Compound, Space group, System, experiment, Method, Calculated band gap [eV]
B1 rubidium bromide, -, -, band gap = 7.4 eV (rocksalt), r²SCAN, 4.84
tetragonal barium titanate, "P4mm, tetragonal", -1% isotropic strain within the (001) plane, unstrained BaTiO3 (P4mm): band gap = 3.3 eV, HSE, 3.20
Pb2SnTiO6, P4/mmm, -, -, HSEsol, 3.04
Sn5S3Se7, "Cm, monoclinic", sheared by +3.6% between the [010] and [100] axes, -, HSE06@PBE, 1.11